uptake of one C2H5NO2 by [As(C2H4NO2)(OH)5]⁻ in water, releasing 2 H2O and forming [AsO(C2H4NO2)2(OH)2]⁻, ligand, in any protonation state: glycinate by ωB97M-V/SMD//B3LYP-D4 with no outer waters (remark: not checked against measurements, and ωB97M-V/SMD's mean absolute error on binding constants is 9.3 log units) => log10 of the equilibrium constant at 25 °C -2.5, standard Gibbs energy of reaction at 25 °C 14.3 kJ/mol
the aqueous equilibrium [Hf(OH)2(H2O)6]²⁺ + C10H16N2O8 ⇌ [Hf(C10H14N2O8)(H2O)2]²⁺ + 6 H2O, ligand, in any protonation state: ethylenediaminetetraacetate by LC-ωPBE-D3(BJ)/SMD//B3LYP-D4 with no outer waters (remark: not checked against measurements, and ωB97M-V/SMD's mean absolute error on binding constants is 9.3 log units) => log10 of the equilibrium constant at 25 °C 25.6
the aqueous equilibrium [NbO(C3H2O4)(OH)(H2O)2] + C3H4O4 ⇌ [NbO(C3H2O4)(C3H3O4)(H2O)2] + H2O, ligand, in any protonation state: malonate by ωB97M-V/SMD//B3LYP-D4 with no outer waters (remark: not checked against measurements, and ωB97M-V/SMD's mean absolute error on binding constants is 9.3 log units) => log10 of the equilibrium constant at 25 °C 1.0, standard Gibbs energy of reaction at 25 °C -5.8 kJ/mol
[TiO(H2O)5]²⁺ + C7H6O3 = [Ti(C7H5O3)(OH)(H2O)3]²⁺ + 2 H2O (aqueous), ligand, in any protonation state: salicylate by PBE0-D3(BJ)/SMD//B3LYP-D4 with 12 explicit outer waters (remark: not checked against measurements, and ωB97M-V/SMD's mean absolute error on binding constants is 2.5 log units) => log10 of the equilibrium constant at 25 °C 5.0